Task: estimate the RPBE ΔSCF on r2SCAN+rVV10 geometries result for a surface Pt atom (bonded to 9 Pt, and to N of the adsorbate; 0.2 Å above the adsorbate-free surface's top heavy atom) beside intact adsorbed SiMe3(NMe2) on bare Pt(111) (coverage 0.94 per nm²) (remark: its lab check passed, but had no case like this).
Answer: EB(Pt 4f7/2) (EF = 0, calibrated to one experimental line) 71.04 eV and Pt 4f7/2 binding energy shift relative to the substrate peak -0.02 eV